DFT results

dissociative ionization of gaseous BCl₂(PH₃) to BCl₂⁺ + PH₃ + 2e⁻ by electron impact by CCSD(T)//ωB97X-D3(BJ) (remark: not checked against measurements) => thermochemical threshold energy at 0 K 8.14 eV
electron-impact fragmentation of GeBrI gas into the cation GeBr⁺ and the atomic anion I⁻ by ωB97M-V//ωB97X-D3(BJ) (remark: not checked against measurements) => thermochemical threshold energy at 0 K 6.95 eV